Relaxed structures from a DFT study of the reaction SiH4* → SiH3* + H* on Si-terminated PtSi(011) (axes b < a < c) precovered with 6.3 Cl per nm²

They can include metastable forms and reference structures, such as a clean host or a free molecule. Learned potentials proposed many of the starting structures, and made any amorphous part.

A slab (Cl10Pt48Si48), relaxed in rev-vdW-DF2 with the first 48 atoms held:
106
Lattice="13.2958 0 0 -5.9615 11.8844 0 0 0 25" pbc="T T F"
Si 6.135 1.099 6
Si 12.101 1.52 6
Si 1.321 4.07 6
Si 7.286 4.491 6
Si -3.494 7.041 6
Si 2.472 7.462 6
Si 4.988 10.012 6
Si -2.342 10.433 6
Pt 3.877 0.831 6.859
Pt 8.06 2.352 6.859
Pt -0.938 3.802 6.859
Pt 3.245 5.323 6.859
Pt 7.544 6.773 6.859
Pt -1.569 8.294 6.859
Pt 2.729 9.744 6.859
Pt 6.912 11.265 6.859
Pt 10.164 0.376 7.21
Pt 1.167 1.826 7.21
Pt 5.35 3.347 7.21
Pt 9.648 4.797 7.21
Pt 0.535 6.318 7.21
Pt 4.834 7.768 7.21
Pt -4.279 9.289 7.21
Pt 0.019 10.739 7.21
Si 7.906 0.108 8.069
Si 10.422 2.658 8.069
Si 3.091 3.079 8.069
Si 5.607 5.629 8.069
Si -1.723 6.051 8.069
Si 0.793 8.601 8.069
Si 6.758 9.022 8.069
Si -4.021 11.572 8.069
Si 4.608 0.151 9.099
Si 7.124 2.701 9.099
Si -0.206 3.122 9.099
Si 2.31 5.672 9.099
Si 8.275 6.093 9.099
Si -2.505 8.643 9.099
Si 3.461 9.065 9.099
Si 5.977 11.615 9.099
Pt 0.567 0.984 9.958
Pt 4.866 2.433 9.958
Pt 9.049 3.955 9.958
Pt 0.051 5.405 9.958
Pt 4.234 6.926 9.958
Pt 8.533 8.376 9.958
Pt -0.58 9.897 9.958
Pt 3.719 11.347 9.958
Pt 6.937 0.462 10.257
Pt 11.178 1.955 10.28
Pt 2.138 3.441 10.253
Pt 6.365 4.95 10.338
Pt -2.692 6.403 10.256
Pt 1.55 7.898 10.279
Pt 5.804 9.383 10.254
Pt -3.264 10.892 10.337
Si 2.879 1.31 11.139
Si 8.927 1.654 11.069
Si -1.961 4.268 11.08
Si 4.111 4.612 11.106
Si 6.544 7.254 11.14
Si -0.702 7.596 11.069
Si 1.706 10.21 11.08
Si 7.779 10.553 11.106
Si 5.532 1.635 12.224
Si 9.198 7.578 12.223
Si -0.519 1.202 12.275
Si 8.012 4.206 12.296
Si 0.7 4.595 12.265
Si 3.15 7.144 12.275
Si -1.617 10.148 12.297
Si 4.366 10.537 12.264
Pt 1.46 2.334 12.881
Pt 5.127 8.276 12.885
Pt 10.007 5.372 13.044
Pt 0.378 11.314 13.044
Pt 10.465 0.962 13.064
Pt 0.837 6.905 13.063
Pt 7.824 1.91 13.156
Pt -1.275 3.397 13.178
Pt 5.691 3.911 13.151
Pt 3.033 4.912 13.162
Pt -1.805 7.851 13.155
Pt 2.393 9.339 13.177
Pt -3.939 9.854 13.15
Pt 6.699 10.856 13.162
Pt 3.621 0.485 13.283
Pt 7.288 6.427 13.282
Si 1.339 0.182 14.11
Si 9.761 3.142 14.114
Si -1.033 5.683 14.105
Si 5.009 6.123 14.111
Si 0.132 9.084 14.114
Si 2.633 11.625 14.105
Si 4.336 2.462 14.522
Si 8.009 8.401 14.524
Cl 2.768 3.545 15.543
Cl 6.438 9.482 15.542
Cl 0.919 0.511 16.108
Cl 9.339 3.355 16.122
Cl -0.698 5.436 16.129
Cl 4.589 6.449 16.109
Cl -0.294 9.296 16.121
Cl 2.971 11.375 16.128
Cl 5.423 1.783 16.16
Cl 9.095 7.725 16.164
